| crystal | system | theory | remark | result |
|---|---|---|---|---|
| a-HfO2 slab with 6.7 surface OH per nm² | reaction [C4H4N]* + HfCp(NMe2)3 → NMe2* + [C4H4N]Hf(C5H5)(NMe2)2 (HfCp(NMe2)3 = (cyclopentadienyl)tris(dimethylamido)hafnium) at a full inhibitor layer of pyrrole (bound by pyrrole + OH* → C4H4N* + H2O; 3.3 per nm²), slab cell with a surface area of 1.19 nm² | optB88-vdW//r²SCAN+rVV10 | not checked against measurements; an unconfirmed saddle; one patch of a glass that a learned potential made | TS energy relative to separated reactants 0.08 eV; energy barrier with respect to the adsorbed state 1.35 eV |
| amorphous Si3N4, surface groups: 4.3 NH2/nm² + 4.3 NH/nm² | reaction [C2H2N3]* + HfCp(NMe2)3 → NMe2* + [C2H2N3]Hf(C5H5)(NMe2)2 (HfCp(NMe2)3 = (cyclopentadienyl)tris(dimethylamido)hafnium) at a full inhibitor layer of 1,2,4-triazole (bound by triazole + NH2* → C2H2N3* + NH3; 3.4 per nm²), slab cell with a surface area of 1.16 nm² | rev-vdW-DF2//r²SCAN+rVV10 | not checked against measurements; from a constrained structure, not a true saddle; its edge-sharing tetrahedra may be unusually reactive; one patch of a glass that a learned potential made; the slab has a lower form | TS energy relative to separated reactants 0.48 eV; energy barrier with respect to the adsorbed state 1.22 eV |
| bare Cu(111) | reaction Ru(EtCp)2 → C14H17Ru* + H* (by C-H scission; Ru(EtCp)2 = bis(ethylcyclopentadienyl)ruthenium) at a full inhibitor layer of butylphosphonic acid (bound by BuPO3H2 → PC4H10O3* + ½ H2; 5.4 per nm²), 1.48 nm² cell | rev-vdW-DF2//r²SCAN+rVV10 | not checked against measurements; a surface atom is drawn up, over an unknown barrier; from a constrained structure, not a true saddle | TS energy relative to separated reactants 2.88 eV; energy barrier with respect to the adsorbed state 3.41 eV; transition-state energy difference between the inhibited and uninhibited surfaces (inhibited − uninhibited, each at its best site) 2.54 eV |
| amorphous SiBCN with 8% H (modelled as Si28B24N54C8H10) | reaction B-N + H2 → B-H + H-N of one molecule with one B-N bond, mean over 3 typical bonds | rev-vdW-DF2 on r²SCAN+rVV10 geometries | barely checked against measurements; the glass is a bond-switching model; this glass's gap and easiest reactions may be those of defects; probably about 0.2 eV too low, to judge by coupled cluster on molecules; at some sites the attacked bond doesn't fully break | E(TS) − E(free molecule) − E(empty glass) 1.83 eV; ΔE‡ relative to the molecule's lowest minimum beside the bond 2.00 eV |
| bare W(110) | reaction HfCp(NMe2)3 → C11H22HfN3* + H* (by C-H scission; HfCp(NMe2)3 = (cyclopentadienyl)tris(dimethylamido)hafnium) at a full inhibitor layer of N,N-dimethylaniline (bound by PhNMe2 → C8H10N* + ½ H2; 2.0 per nm²), less one molecule per cell,, 1.48 nm² cell | rev-vdW-DF2//r²SCAN+rVV10 | not checked against measurements | TS energy relative to separated reactants -1.22 eV; energy barrier with respect to the adsorbed state 0.56 eV; transition-state energy difference between the inhibited and uninhibited surfaces (inhibited − uninhibited, each at its best site) 1.45 eV; reaction energy to the adsorbed products, relative to the separated reactants -2.33 eV |
| a-SiO2 slab with 4.1 surface OH per nm² | reaction OH* + imidazole → N2C3H3* + H2O, slab cell with a surface area of 1.45 nm² | optB88-vdW//r²SCAN+rVV10 | r2SCAN+rVV10 missed its lab check on barriers; one patch of a glass that a learned potential made; the reference surface relaxed to a lower form; the slab has a lower form | TS energy relative to separated reactants 0.70 eV |
| hydrogenated amorphous silicon carbide (SiC:H) with 42% H (modelled as Si40C44H60) | reaction Si-CH3 + HCl → Si-Cl + CH4 of one molecule with one Si-CH3 bond, at one 1.89 Å bond picked as typical, with the attacked Si bonded to 3 C and 1 Si, and the leaving C to 3 H and 1 Si at angles of 107°, 107° and 119° to the bond | r²SCAN+rVV10 | barely checked against measurements; the glass is a bond-switching model; probably about 0.2 eV too low, to judge by coupled cluster on molecules; the highest of 2 saddles | E(TS) − E(free molecule) − E(empty glass) 1.53 eV; ΔE‡ relative to the molecule's lowest minimum beside the bond 2.05 eV |
| bare Ru(0001) surface | reaction Ru(dmbd)(CO)3 → C9H9O3Ru* + H* (by C-H scission; Ru(dmbd)(CO)3 = tricarbonyl(2,3-dimethylbutadiene)ruthenium) at a full inhibitor layer of ethanol (bound by EtOH → C2H5O* + ½ H2; 5.7 per nm²), less one molecule per cell,, slab cell with a surface area of 1.57 nm² | optB88-vdW//r²SCAN+rVV10 | not checked against measurements; an unconfirmed saddle; the inhibitors move aside, over an unknown barrier | TS energy relative to separated reactants 0.97 eV; energy barrier with respect to the adsorbed state 1.51 eV; transition-state energy difference between the inhibited and uninhibited surfaces (inhibited − uninhibited, each at its best site) 3.84 eV |
| Cu2O(100) with 5.6 bridging OH per nm² (a model of copper's native oxide) | reaction O-H* + Ru(tmm)(CO)3 → O-Ru(CO)3(tmm·H)* (Ru(tmm)(CO)3 = tricarbonyl(trimethylenemethane)ruthenium) at a full inhibitor layer of 3-hexyne (bound by hexyne + H* → C6H11*; 2.8 per nm²), less one molecule per cell,, 1.43 nm² cell | optB88-vdW//r²SCAN+rVV10 | not checked against measurements | TS energy relative to separated reactants 0.66 eV; energy barrier with respect to the adsorbed state 1.67 eV; transition-state energy difference between the inhibited and uninhibited surfaces (inhibited − uninhibited, each at its best site) 0.49 eV; reaction energy to the adsorbed products, relative to the separated reactants -0.01 eV |
| bare Mo(110) surface | reaction [C4H9S]* + Ru(tmm)(CO)3 → [C4H9S]Ru(tmm)(CO)2* + CO (Ru(tmm)(CO)3 = tricarbonyl(trimethylenemethane)ruthenium) at a full inhibitor layer of butanethiol (bound by BuSH → C4H9S* + ½ H2; 5.9 per nm²), less one molecule per cell,, slab cell with a surface area of 1.54 nm² | optB88-vdW//r²SCAN+rVV10 | not checked against measurements; from a constrained structure, not a true saddle; the top may be a constrained point on the way into the layer | TS energy relative to separated reactants 1.30 eV |
| bare TiN(100) | reaction [C5H4N]* + Mo(NtBu)2(NMe2)2 → NMe2* + [C5H4N]Mo(NtBu)2(NMe2)* (Mo(NtBu)2(NMe2)2 = bis(tert-butylimido)bis(dimethylamido)molybdenum) at a full inhibitor layer of pyridine (bound by pyridine → C5H4N* + ½ H2; 4.5 per nm²), less one molecule per cell,, 1.78 nm² cell | r²SCAN+rVV10 | not checked against measurements; from a constrained structure, not a true saddle | TS energy relative to separated reactants 3.29 eV; energy barrier with respect to the adsorbed state 4.03 eV |
| bare Pt(111) surface | reaction Hf(NMe2)4 → C8H23HfN4* + H* (by C-H scission; Hf(NMe2)4 = tetrakis(dimethylamido)hafnium) at a full inhibitor layer of trimethoxy(propyl)silane (bound by Si(nPr)(OMe)3 → SiC6H15O3* + ½ H2; 1.8 per nm²), less one molecule per cell,, slab cell with a surface area of 1.67 nm² | optB88-vdW//r²SCAN+rVV10 | not checked against measurements | TS energy relative to separated reactants -2.15 eV; energy barrier with respect to the adsorbed state 0.95 eV; transition-state energy difference between the inhibited and uninhibited surfaces (inhibited − uninhibited, each at its best site) 0.76 eV; reaction energy to the adsorbed products, relative to the separated reactants -2.99 eV |
| hydroxylated m-ZrO2(-111) with 4.5 bridging OH/nm² | reaction O-H* + Ru(tmm)(CO)3 → O-Ru(CO)3(tmm·H)* (Ru(tmm)(CO)3 = tricarbonyl(trimethylenemethane)ruthenium) at a full inhibitor layer of 3-hexyne (bound by hexyne + H* → C6H11*; 3.0 per nm²), less one molecule per cell,, slab cell with a surface area of 1.33 nm² | optB88-vdW//r²SCAN+rVV10 | not checked against measurements; the reference layer relaxed to a lower form | TS energy relative to separated reactants 0.59 eV; energy barrier with respect to the adsorbed state 1.36 eV; transition-state energy difference between the inhibited and uninhibited surfaces (inhibited − uninhibited, each at its best site) 0.47 eV; reaction energy to the adsorbed products, relative to the separated reactants -0.44 eV |
| organosilicate glass (SiCOH) with CH2 as a quarter of its bridges (modelled as Si32C16O48H32) | reaction Si-C + HCl → Si-Cl + H-C of one molecule with one Si-C bond, lowest found in a search over such bonds | r²SCAN+rVV10 | barely checked against measurements; the glass is a bond-switching model; probably about 0.2 eV too low, to judge by coupled cluster on molecules | E(TS) − E(free molecule) − E(empty glass) 1.07 eV |
| hydrogenated silicon nitride glass (SiN:H, H atomic fraction 20%) represented by Si44N62H26 | reaction Si-H + HBr → Si-Br + H2 of one molecule with one Si-H bond, a single 1.48 Å bond taken as typical, Si under attack has 2 Si–H and 2 Si–N bonds, leaving H is bonded to 1 Si | r²SCAN+rVV10 | barely checked against measurements; the glass is a bond-switching model; other bonds change too; probably about 0.2 eV too low, to judge by coupled cluster on molecules | E(TS) − E(free molecule) − E(empty glass) 1.86 eV; ΔE‡ relative to the molecule's lowest minimum beside the bond 0.13 eV |
| a-Al2O3 slab with 7.2 surface OH per nm² | reaction O-[C2H5]* + MoCl5 → O-MoCl4* + [C2H5]Cl at a full inhibitor layer of iodoethane (bound by EtI + H* → C2H5* + HI; 4.5 per nm²), slab cell with a surface area of 1.11 nm² | r²SCAN+rVV10 | not checked against measurements; from a constrained structure, not a true saddle; one patch of a glass that a learned potential made; the slab has a lower form | TS energy relative to separated reactants 1.61 eV; energy barrier with respect to the adsorbed state 2.90 eV |